DFT results

[r2SCAN] CrNiAl2 in P4/mmm: largest atomic moment = 3.19 μB, magnetisation = 0.00 T, size of the spin polarisation at Fermi level = 0.00 %, lead of parallel spins over the best other order = -242 meV per magnetic atom